DFT results

With r²SCAN, we obtain for Fe5 Ni2 [#12] a magnetic moment of 2.21 μB/atom. With r²SCAN, we obtain for tetragonal CsN<sub>3</sub> a magnetic moment of 0.00 μB/atom. With r²SCAN, we obtain for Mg1 S14 Sc6 Si2 [#143] a magnetic moment of 0.00 μB/atom. Calculations on Ir2 O7 Sr3 [#13] with r²SCAN yield a magnetic moment of 0.00 μB/atom. With r²SCAN, we obtain for H6 Pt1 Sr2 [#64] a magnetic moment of 0.00 μB/atom. With r2SCAN+rVV10, we obtain for As1 Ge1 Se1 [#12] a magnetic moment of 0.00 μB/atom. Calculations on As3 Si1 Th4 [#13] with r2SCAN+rVV10 yield a magnetic moment of 0.00 μB/atom. Calculations on B82-Zr<sub>2</sub>Al with r²SCAN yield a magnetic moment of 0.00 μB/atom. Calculations on Fe15 O16 [#1] with r2SCAN+U (remark: the magnetic order is undecided) yield a magnetic moment of 0.06 μB/atom. With rev-vdW-DF2, we obtain for O8 Re2 Zn1 [#164] a magnetic moment of 0.00 μB/atom. Calculations on Cu2 Mg1 S4 Si1 [#31] with HSE06 yield a magnetic moment of 0.00 μB/atom. With r²SCAN, we obtain for As1 Ni1 Sb1 [#31] a magnetic moment of 0.00 μB/atom. Calculations on C3 Ga1 Ti6 [#11] with r²SCAN (remark: the magnetic order is undecided) yield a magnetic moment of 0.04 μB/atom. With r²SCAN, we obtain for Fe1 Ge2 Sc1 [#55] a magnetic moment of 0.00 μB/atom. With r2SCAN+rVV10, we obtain for S2 Tl3 [#6] a magnetic moment of 0.00 μB/atom. Calculations on B2 Fe1 W2 [#71] with r²SCAN (remark: the magnetic order is undecided) yield a magnetic moment of 0.00 μB/atom. Calculations on Cu2 Te3 [#12] with rev-vdW-DF2 yield a magnetic moment of 0.00 μB/atom. Calculations on Al1 S3 Y1 [#40] with r2SCAN+rVV10 yield a magnetic moment of 0.00 μB/atom. Calculations on Y2P4O13 [C2221] with r²SCAN yield a magnetic moment of 0.00 μB/atom. With r²SCAN, we obtain for Er1 Fe17 Nd1 [#160] (remark: 4f moments left out) a magnetic moment of 2.27 μB/atom. Calculations on ordered In<sub>0.75</sub>Al<sub>0.25</sub>P [#121] with r2SCAN+rVV10 yield a magnetic moment of 0.00 μB/atom. With HSE06, we obtain for Mg1 Ni4 O8 [#166] a magnetic moment of 0.00 μB/atom. With r2SCAN+rVV10, we obtain for In1 Sb1 Te3 [#11] a magnetic moment of 0.00 μB/atom. Calculations on In1 P1 S1 Zn1 [#160] with r²SCAN yield a magnetic moment of 0.00 μB/atom.